DFT results

[r2SCAN meta-GGA] BaB3C2N in C2/c: compression modulus = 111 GPa
[r2SCAN meta-GGA] Al2Fe2Ba2Li4As5P in Pmm2: compression modulus = 54 GPa
[r2SCAN meta-GGA] NbCr4C3 in R-3m: compression modulus = 154 GPa
[r2SCAN meta-GGA] Be11Cu2Mn3 in Pm-3m: compression modulus = 124 GPa